Task: estimate the r²SCAN result for VMo2C2 [No. 8].
Answer: shear modulus 163 GPa and Young's modulus 405 GPa

Task: estimate the r²SCAN result for Ni3CdB [No. 221].
Answer: shear modulus 52 GPa and Young's modulus 142 GPa

Task: estimate the r²SCAN result for cubic perovskite ScRh3B.
Answer: shear modulus 104 GPa and Young's modulus 268 GPa

Task: estimate the r²SCAN result for ScMn2Ga3 [No. 123].
Answer: shear modulus 55 GPa and Young's modulus 136 GPa